Computed values

Formula; Symmetry; Theory; Density of states within about 0.2 eV of the Fermi level [states/eV per atom]
Zr2CuH2; I4/mmm; revTPSS; 0.704